Calculated properties

Calculations on tetragonal PdIn₂F₅ [P4/mmm, no. 123] with MVS yield a density of states within about 0.2 eV of the Fermi energy of 0.155 states/eV per atom.
With LDA, we obtain for Fe7Al [I4/mmm] a density of states within about 0.2 eV of the Fermi energy of 1.016 states/eV per atom, a spin polarization P close to the Fermi level of 23.36 %, a Hill shear modulus of 107.0 GPa, a modulus of elasticity (Hill average) of 277.6 GPa, an elastic stiffness constant C11 of 409.8 GPa and an elastic stiffness constant C12 of 78.04 GPa.
With r2SCAN, we obtain for hexagonal ZrNi₂Cu₃ [P6/mmm, no. 191] (remark: doubtful: the average over energy may be far from the value at the Fermi level itself, and can even change the other way) a density of states within about 0.2 eV of the Fermi energy of 0.533 states/eV per atom.
Calculations on tetragonal AgCu₅P [P4/mmm, no. 123] (biaxially strained by -1.2% in the (100) plane) with r2SCAN yield a density of states within about 0.2 eV of the Fermi energy of 0.303 states/eV per atom, an elastic strain energy of 2.053 meV/atom and a mean biaxial stress (tension positive) of -2.132 GPa.
With HISS, we obtain for TiSiGe [Amm2] (+1.5% biaxial strain in the (010) plane) a density of states within about 0.2 eV of the Fermi energy of 0.155 states/eV per atom, an elastic strain energy of 5.913 meV/atom and a mean biaxial stress (tension positive) of 4.180 GPa.
Calculations on YAl2BP4 [Imm2] with N12 yield a density of states within about 0.2 eV of the Fermi energy of 0.296 states/eV per atom.
With PBEsol, we obtain for tetragonal WNi₄ [I4/m, no. 87] a density of states within about 0.2 eV of the Fermi energy of 0.927 states/eV per atom.
Calculations on tetragonal Co₂NiSn [P4/mmm, no. 123] (constrained to the Pd₂NiSn lattice) with r2SCAN yield a density of states within about 0.2 eV of the Fermi energy of 0.534 states/eV per atom, an average vF of 4.232 10⁵ m/s, a spin polarization P close to the Fermi level of -16.79 % and a maximum local spin moment of 1.832 μB.
Calculations on hexagonal YPt₂Pb [P6₃/mmc, no. 194] with PBEsol yield a density of states within about 0.2 eV of the Fermi energy of 0.491 states/eV per atom.
Calculations on rhombohedral Sb₂Te₃ [R-3m, no. 166] (biaxially strained by +1.5% in the (10-10) plane, cell otherwise fixed) with r²SCAN+D3(BJ) yield a density of states within about 0.2 eV of the Fermi energy of 0.271 states/eV per atom, an elastic strain energy of 3.333 meV/atom and a mean biaxial stress (tension positive) of 1.129 GPa.
Calculations on tetragonal AgNi₆Au [P4/mmm, no. 123] with PBEsol yield a density of states within about 0.2 eV of the Fermi energy of 1.557 states/eV per atom, a spin polarization P close to the Fermi level of -73.56 %, a maximum local spin moment of 0.512 μB, an E_MAE (easy axis > 0) of -0.052 meV/atom, an E_MCA/V (easy axis positive) of -0.692 MJ/m³ and an atomic orbital magnetic moment (most magnetic element) of 0.038 μB.
With revTPSS, we obtain for tetragonal Hf₄MnFe₃ [P4/mmm, no. 123] (at 8 GPa) a density of states within about 0.2 eV of the Fermi energy of 0.482 states/eV per atom, a spin polarization P close to the Fermi level of -24.75 % and a maximum local spin moment of 0.279 μB.